Computed values

single interstitial Ti atom in a-Si4O5N2, averaged over cells with only the lowest-energy site of each counted / r²SCAN+rVV10 on r²SCAN geometries (remark: not checked against measurements; a learned potential made the glass) / (+1/0) defect level above the top of the valence band 2.01 eV
HfO2 in Pca21, F on O's site next to La on Hf's site, charge -1, spin 1/2, on the O site with 3 Hf at a mean 2.10 Å, about C1 symmetry, nucleus: O with 4 Hf at 2.12 to 2.22 Å, 2.12 Å from the atom with the most spin / DD-PBE0 on HSE06 geometries (remark: this charge is never the stable one; the electron may be partly the host's own) / isotropic hyperfine interaction with the oxygen-17 nucleus -10.4 MHz / anisotropic part b of the ¹⁷O hyperfine interaction (A∥ = a_iso + 2b) -7.39 MHz / e²qQ/h for ¹⁷O 0.86 MHz / integrated spin magnetization in the atom's Voronoi volume 0.096 electrons
α-aluminium oxide, Cl_O–Zr_Al pair, ground-state structure at each charge state q / r2SCAN meta-GGA (remark: the spin is unsure; the supercell may bias an open shell's anisotropy; not checked against measurements) / P_min (q = 0), lowest principal value of the elastic dipole tensor Pij (P > 0 for expansion) 28.8 eV / middle principal value of the elastic dipole tensor Pij at q = 0 (positive = expands the crystal) 41.5 eV / maximum eigenvalue of the elastic dipole tensor Pij for q = 0 (positive = expansive) 47.8 eV
HfZrO4 (hafnium zirconate) in Pc, N_O–Si_Hf pair, polar orthorhombic phase, Hf and Zr in alternate (001) planes, charge 0, spin 1/2, on the O site with 2 Hf and 1 Zr at a mean 2.11 Å, about C1 symmetry, nucleus: O with 2 Zr at 2.01 to 2.15 Å and 1 Hf at 2.17 Å, 2.91 Å from the atom with the most spin / PBEsol on HSE06 geometries (remark: this charge is never the stable one) / isotropic hyperfine interaction with the oxygen-17 nucleus -5.57 MHz / anisotropic part b of the ¹⁷O hyperfine interaction (A∥ = a_iso + 2b) -3.11 MHz / integrated spin magnetization in the atom's Voronoi volume 0.018 electrons